DFT results

| formula | space group | method | remark | E_mix (ref. NbWS2Se2 and NbMoS2Se2, both Pm) [meV per atom] |
|---|---|---|---|---|
| Nb2MoWS4Se4 | Pm, #6 | SCAN | doubtful: it includes the strain energy of another functional's geometry | 2.969 |